Computed values

## Ga₂Nb₄CN (P-3m1)
r²SCAN results
interband ε_2 at 0.5 eV: 40
interband ε_2 at 0.75 eV: 30
interband ε_2 at 1 eV: 34
interband ε_2 at 1.25 eV: 27
interband ε_2 at 1.5 eV: 27
interband ε_2 at 2 eV: 22

## NbVWMo3 (P21/m)
r²SCAN results
interband ε_2 at 0.5 eV: 67
interband ε_2 at 0.75 eV: 40
interband ε_2 at 1 eV: 38
interband ε_2 at 1.25 eV: 38
interband ε_2 at 1.5 eV: 33
interband ε_2 at 2 eV: 27

## ordered Ba₀.₅Ca₀.₅Al₂ (P-3m1)
r²SCAN results
interband ε_2 at 0.5 eV: 88
interband ε_2 at 0.75 eV: 58
interband ε_2 at 1 eV: 44
interband ε_2 at 1.25 eV: 33
interband ε_2 at 1.5 eV: 23
interband ε_2 at 2 eV: 17

## Y2SnC (R-3m)
r²SCAN results
interband ε_2 at 3 eV: 8.9
interband ε_2 at 5 eV: 5.8

## Pt₂Ni₆LaCaB₂ (P6/mmm)
r²SCAN results
interband ε_2 at 0.5 eV: 79
interband ε_2 at 0.75 eV: 47
interband ε_2 at 1 eV: 36
interband ε_2 at 1.25 eV: 23
interband ε_2 at 1.5 eV: 20
interband ε_2 at 2 eV: 20

## LaGeSi (Imma)
r²SCAN results
interband ε_2 at 3 eV: 15
interband ε_2 at 5 eV: 9.3

## zirconium niobium oxide Zr₃NbO (Pm-3m)
r²SCAN results
interband ε_2 at 3 eV: 13
interband ε_2 at 5 eV: 9.4

## calcium palladium silicide Ca₂Pd₂Si (Fdd2)
r²SCAN results
interband ε_2 at 0.5 eV: 64
interband ε_2 at 0.75 eV: 50
interband ε_2 at 1 eV: 40
interband ε_2 at 1.25 eV: 26
interband ε_2 at 1.5 eV: 19
interband ε_2 at 2 eV: 13

## Ag₄Zn intermetallic (I4/mmm)
r²SCAN results
interband ε_2 at 0.5 eV: 54
interband ε_2 at 0.75 eV: 15
interband ε_2 at 1 eV: 12
interband ε_2 at 1.25 eV: 7.8
interband ε_2 at 1.5 eV: 7.4
interband ε_2 at 2 eV: 2.2

## ThAsS (P4/nmm)
r²SCAN results
interband ε_2 at 0.5 eV: 17
interband ε_2 at 0.75 eV: 4.2
interband ε_2 at 1 eV: 4.3
interband ε_2 at 1.25 eV: 7.0
interband ε_2 at 1.5 eV: 6.2
interband ε_2 at 2 eV: 4.8

## barium copper phosphide BaCuP (Cmcm)
r²SCAN+rVV10 results
interband ε_2 at 3 eV: 5.9
interband ε_2 at 5 eV: 6.5

## ZrV2B2 (I4/mmm)
r²SCAN results
interband ε_2 at 3 eV: 19
interband ε_2 at 5 eV: 10

## Sc₂IrGa intermetallic (Fm-3m)
r²SCAN results
interband ε_2 at 3 eV: 14
interband ε_2 at 5 eV: 13

## Pd8AlGe2 (Immm)
r²SCAN results
interband ε_2 at 0.5 eV: 48
interband ε_2 at 0.75 eV: 38
interband ε_2 at 1 eV: 37
interband ε_2 at 1.25 eV: 34
interband ε_2 at 1.5 eV: 29
interband ε_2 at 2 eV: 21

## lanthanum palladium phosphide LaPd₂P (Cmcm)
r²SCAN results
interband ε_2 at 0.5 eV: 65
interband ε_2 at 0.75 eV: 29
interband ε_2 at 1 eV: 19
interband ε_2 at 1.25 eV: 11
interband ε_2 at 1.5 eV: 11
interband ε_2 at 2 eV: 10

## lanthanum nickel tin germanide LaNi₂SnGe (P4/nmm)
r²SCAN results
interband ε_2 at 3 eV: 9.6
interband ε_2 at 5 eV: 9.2

## Cu₃SiSeS₃ (Cm)
r²SCAN results
interband ε_2 at 0.5 eV: 16
interband ε_2 at 0.75 eV: 7.3
interband ε_2 at 1 eV: 3.5
interband ε_2 at 1.25 eV: 1.4
interband ε_2 at 1.5 eV: 1.1
interband ε_2 at 2 eV: 0.41

## Sc₂RuSn intermetallic (P4/mmm)
r²SCAN results
interband ε_2 at 3 eV: 19
interband ε_2 at 5 eV: 9.4

## Mg3Al2 (Cmmm)
r²SCAN results
interband ε_2 at 3 eV: 5.2
interband ε_2 at 5 eV: 1.1

## barium cerium platinum arsenide BaCePt₂As₂ (P-3m1)
r²SCAN results
interband ε_2 at 3 eV: 7.4
interband ε_2 at 5 eV: 6.7

## GaY₄C₂S (P-6m2)
r²SCAN results
interband ε_2 at 0.5 eV: 2.2
interband ε_2 at 0.75 eV: 6.1
interband ε_2 at 1 eV: 14
interband ε_2 at 1.25 eV: 18
interband ε_2 at 1.5 eV: 14
interband ε_2 at 2 eV: 11

## Hf₂Rh₃ intermetallic (C2/m)
r²SCAN results
interband ε_2 at 3 eV: 17
interband ε_2 at 5 eV: 14

## NiAs-type cobalt monoantimonide (P6₃/mmc)
r²SCAN results
interband ε_2 at 0.5 eV: 63
interband ε_2 at 0.75 eV: 52
interband ε_2 at 1 eV: 40
interband ε_2 at 1.25 eV: 28
interband ε_2 at 1.5 eV: 22
interband ε_2 at 2 eV: 14

## Sr₂Pt₂In intermetallic (Immm)
r²SCAN results
interband ε_2 at 3 eV: 8.8
interband ε_2 at 5 eV: 5.1

## Mg₃PdPt₂ intermetallic (P4/mmm)
r²SCAN results
interband ε_2 at 3 eV: 9.2
interband ε_2 at 5 eV: 4.6

## LaCo2GeP (I4mm)
r²SCAN results
interband ε_2 at 3 eV: 11
interband ε_2 at 5 eV: 9.0

## ordered ScSe₀.₅S₀.₅ (R3m)
r²SCAN results
interband ε_2 at 3 eV: 3.6
interband ε_2 at 5 eV: 6.3

## Mg₂Rh₃In intermetallic (Cmmm)
r²SCAN results
interband ε_2 at 3 eV: 8.9
interband ε_2 at 5 eV: 8.0

## Pt2Al (Pmma)
r²SCAN results
interband ε_2 at 0.5 eV: 38
interband ε_2 at 0.75 eV: 30
interband ε_2 at 1 eV: 35
interband ε_2 at 1.25 eV: 41
interband ε_2 at 1.5 eV: 41
interband ε_2 at 2 eV: 35

## nickel aluminum germanide Ni₃AlGe (P-1)
r²SCAN results
interband ε_2 at 3 eV: 10
interband ε_2 at 5 eV: 12

## SnIn₂Ir₂RhY₃ (Amm2)
r²SCAN results
interband ε_2 at 3 eV: 14
interband ε_2 at 5 eV: 8.9

## TiSn₂ intermetallic (Fddd)
r²SCAN results
interband ε_2 at 0.5 eV: 67
interband ε_2 at 0.75 eV: 48
interband ε_2 at 1 eV: 39
interband ε_2 at 1.25 eV: 33
interband ε_2 at 1.5 eV: 27
interband ε_2 at 2 eV: 20